First-principles data

Compound; System; Theory; Remark; Result
first transition state in the aqueous cleavage of the Ge-Ge bond of GeH2(OH)-GeH3 (a cluster model of germanium) by HF2⁻; "3 further explicit waters, etchant at 1 mol/L, direct path with no adduct; at this point: Ge-F forms and Ge-Ge breaks"; ωB97M-V/SMD//B3LYP-D4; the vibrations don't confirm a saddle; "Ge-Ge WBO (bond to leaving group) 0.13; q_IAO(central Ge) 1.17 e; intrinsic atomic orbital (IAO) charge of the departing germanium -0.39 e; WBI(Ge–F, forming) 0.53"
a single Co adatom on bare cubic TaN(100), distorted; unreacted with the surface; r2SCAN+rVV10; "this method missed its lab check; the slab's magnetism may be an artefact; a soft, vacancy-free slab, unlike the real crystal"; binding energy relative to the free atom (positive = bound) 2.88 eV
amorphous HfO2 with 6.7×10¹⁴ OH/cm²; "reaction O-[C6H11]* + Hf(NMe2)4 → O-Hf(NMe2)3* + [C6H11]NMe2 (Hf(NMe2)4 = tetrakis(dimethylamido)hafnium) at a full inhibitor layer of 3-hexyne (bound by hexyne + H* → C6H11*; 2.5 per nm²), 10 Pa gas pressure, 1.19 nm² cell"; transition-state theory on r2SCAN+rVV10; "not checked against measurements; an unconfirmed saddle; one patch of a glass that a learned potential made; the separated products may be too high; with estimated vibrations"; "log10 of the site-normalised net rate (s⁻¹) at 150 °C, parallel reactions not considered -15.0; log10 of the site-normalised net rate (s⁻¹) at 250 °C, parallel reactions not considered -13.3; log10 of the site-normalised net rate (s⁻¹) at 350 °C, parallel reactions not considered -12.2"
Zn/Hf co-substituted wurtzite Al0.75Sc0.25N with cation-site fractions of 2.08% Zn and 2.08% Hf; fully relaxed Al34Sc12HfZnN48 supercell, one special quasi-random structure; GGA-PBEsol; the same calculation in r2SCAN+rVV10 missed its lab check; "basal-plane high-frequency permittivity ε_∞,11, 3 ∥ c 5.31; ε_∞,∥ 5.59"